r²SCAN+rVV10 run on amorphous Al₂O₃ with no adsorbates or capping groups, etch step CH3Cl(g) → CH3 (on 1 O) + Cl (on 1 Al), with the surface's O-Al and O-Al formed, and O-Al parted (CH3Cl breaking its C-Cl bond), cell area 1.11 nm² (remark: one patch of a glass that a learned potential made; charges from the smooth valence density) finished: net charge of the gas-derived atoms at the transition state from Bader analysis = -0.10 e, Bader charge summed over all atoms from the incoming gas in the adsorbed-product configuration = -0.21 e
r²SCAN+rVV10 run on β-Si₃N₄(10-10) with NH₂ and NH coverages of 4.5 and 4.5 nm⁻², etch step (*N)3Si(NH2) + HCl(g) → (*N)2SiCl(NH2) + *NH (HCl breaking the Si-N back bond), cell area 1.32 nm² (remark: charges from the smooth valence density) finished: Bader charge summed over all atoms from the incoming gas in the adsorbed-product configuration = -0.33 e
r²SCAN+rVV10 run on (11-20)-oriented 4H-SiC with an otherwise H-saturated surface, reaction SiCl2(g) + CH3* → CH2(SiHCl2)* (insertion in a surface bond) at a surface Si atom, adsorbate on an adjacent C: H, cell area: 1.07 nm² (remark: charges from the smooth valence density) finished: TS Bader charge summed over the atoms from the gas = 0.54 e, Σq_Bader over the gas-derived atoms, products adsorbed = 1.27 e
r²SCAN+rVV10 run on bare (-111) surface of monoclinic ZrO₂, reaction GaMe3 → GaMe2* + Me* (dissociative adsorption), cell area 1.33 nm² (remark: the saddle may be that of another motion; charges from the smooth valence density) finished: TS Bader charge summed over the atoms from the gas = 0.12 e
r²SCAN+rVV10 run on GaP(110) (clean surface), reaction SbH3(g) → SbH2* + H* (dissociative adsorption; SbH2 goes to the Ga atom and H to the P atom) at two bonded surface atoms (bare Ga and bare P), cell area 1.25 nm² (remark: charges from the smooth valence density) finished: TS Bader charge summed over the atoms from the gas = 0.03 e, Σq_Bader over the gas-derived atoms, products adsorbed = -0.51 e
r²SCAN+rVV10 run on amorphous SiO₂ with an areal fluorine density of 4.1 atoms/nm², etch step (*O)3SiF + CH3F(g) → (*O)2SiF2 + *OCH3 (CH3F breaking the Si-O back bond), Si site, starting coordination 1 F (1.56 Å) + 3 O (1.61, 1.62, 1.64 Å), rupture of the 1.61 Å bond, lateral cell area 1.45 nm² (remark: one patch of a glass that a learned potential made; one site of one small amorphous model; other bonds change too; the surface is metastable, as it has a lower form; charges from the smooth valence density) finished: Bader charge summed over all atoms from the incoming gas in the adsorbed-product configuration = -0.20 e
r²SCAN+rVV10 run on bare (10-10) surface of AlN, etch step CCl4(g) → CCl3 (on 2 Al) + Cl (on 1 Al), where the CCl3 is held only through its Cl, with no bond from its C to the surface (CCl4 breaking its C-Cl bond), cell area 0.93 nm² (remark: charges from the smooth valence density) finished: net charge of the gas-derived atoms at the transition state from Bader analysis = -0.31 e